Task: estimate the HSE06 result for Sr2Pt3Al4Ge in P-4m2.
Answer: N(E) within ~0.4 eV of EF 0.404 states/eV per atom

Task: estimate the PBEsol result for a neutral Ge(i) center in Ni7PdGe2Si6 in Pm (32-atom cell).
Answer: N(E) within ~0.4 eV of EF 0.329 states/eV per atom

Q: What does HSE06 give for Au substituting for Rh in V6RhGa in Pm-3 (1 in 4)?
A: The N(E) within ~0.4 eV of EF is 0.728 states/eV per atom.

Q: What does HSE03 give for InMg2Ca8 in Imm2?
A: The N(E) within ~0.4 eV of EF is 0.735 states/eV per atom.

Task: estimate the HSE12 result for Rh7Ti in Fm-3m.
Answer: N(E) within ~0.4 eV of EF 0.652 states/eV per atom

Task: estimate the r²SCAN result for a neutral V(Cr) center in NiIr9Cr2 in P4/mmm (48-atom cell) (remark: doubtful).
Answer: N(E) within ~0.4 eV of EF 0.866 states/eV per atom, spin polarisation of the electronic states near the Fermi level 18.93 %, total magnetic moment per cell 1.502 μ_B and max. atomic spin moment ms 2.416 μ_B

Task: estimate the TM result for a neutral V(Ge) center (site 2 of 6) in PbSi5Ge6 in P3m1 (36-atom cell).
Answer: N(E) within ~0.4 eV of EF 0.178 states/eV per atom

Q: What does PBEsol give for Hf4Nb3C7 in C2/m?
A: The N(E) within ~0.4 eV of EF is 0.275 states/eV per atom.

Task: estimate the r²SCAN result for TiMn2Al in Fm-3m (remark: doubtful).
Answer: N(E) within ~0.4 eV of EF 0.612 states/eV per atom, spin polarisation of the electronic states near the Fermi level -12.84 % and max. atomic spin moment ms 2.454 μ_B

Q: What does PBEsol give for a neutral C(i) center in SnZn5Ca6 in Immm (24-atom cell)?
A: The N(E) within ~0.4 eV of EF is 0.514 states/eV per atom.

Task: estimate the BEEF-vdW result for L12 Co3V.
Answer: N(E) within ~0.4 eV of EF 1.000 states/eV per atom

Task: estimate the HSE12s result for a Pt(Ru) center (next to 1 In, 7 Nb and 6 Ru) in InRu4Nb3 in R-3m (1 in 16).
Answer: N(E) within ~0.4 eV of EF 0.424 states/eV per atom

Q: What does HSE06 give for a neutral V(Ga) center (5-fold site) in Ga5Cu6Sc3 in C2/m (28-atom cell)?
A: The N(E) within ~0.4 eV of EF is 0.386 states/eV per atom.

Task: estimate the PBEsol result for a neutral Au(Ge) center in AuLa2Ge in P21/m (32-atom cell).
Answer: N(E) within ~0.4 eV of EF 0.975 states/eV per atom

Q: What does HSE06 give for a neutral Ag-on-Pt antisite in ScPt2Ag in I4/mmm (32-atom cell)?
A: The N(E) within ~0.4 eV of EF is 0.263 states/eV per atom.

Q: What does HSE06 give for a P(C) center in Sc8C3Se3O in R-3m (1 in 6)?
A: The N(E) within ~0.4 eV of EF is 0.284 states/eV per atom.

Q: What does r²SCAN+SOC give for Y4Zn3Al in R-3m?
A: The N(E) within ~0.4 eV of EF is 0.688 states/eV per atom.

Task: estimate the r²SCAN result for a Pt(Ag) center in Al4Cu3AgLa2 in P-4m2 (1 in 4).
Answer: N(E) within ~0.4 eV of EF 0.594 states/eV per atom

Task: estimate the rev-vdW-DF2 result for a C(B) center in CaBSi in P-6m2 (8.33% C).
Answer: N(E) within ~0.4 eV of EF 0.310 states/eV per atom

Task: estimate the mBEEF result for a Ta(Nb) center in RhNb in P4/mmm (1 in 16).
Answer: N(E) within ~0.4 eV of EF 0.833 states/eV per atom

Task: estimate the PBEsol result for Hf substituting for Ti in TiRh3In2 in P4/mmm (1 in 4).
Answer: N(E) within ~0.4 eV of EF 0.586 states/eV per atom

Task: estimate the r²SCAN result for a neutral V(S) center (site 2 of 2) in MnTiZr2S6 in R3 (30-atom cell).
Answer: N(E) within ~0.4 eV of EF 0.450 states/eV per atom, spin polarisation of the electronic states near the Fermi level -19.47 %, total magnetic moment per cell 11.24 μ_B and max. atomic spin moment ms 4.076 μ_B

Q: What does WC give for a W(Pd) center in A15 PdV3 (1 in 8)?
A: The N(E) within ~0.4 eV of EF is 1.232 states/eV per atom.

Q: What does LDA give for a Pd(Ni) center in Al3Ni in Pnma (1 in 8)?
A: The N(E) within ~0.4 eV of EF is 0.290 states/eV per atom.